Simulation summary

formula  space group  theory  result
cubic Sc₄CoZn  F4̄3m  r²SCAN  quadrupole coupling size (Zn) 1.14 MHz; highest NQR line (Zn) 0.341 MHz
trigonal LaMgAg₂Al₂  P3̄m1  r²SCAN  electrons per atom (filled shells, Al 3p) 2.7; band centre from the Fermi level (filled shells, Al 3p) -2.20 eV
Ba3CaP2Br2  Cm  HSE06  calculated band gap 1.97 eV
La4Bi3N2  C2/m  r2SCAN+rVV10  formation energy -1.24 eV/atom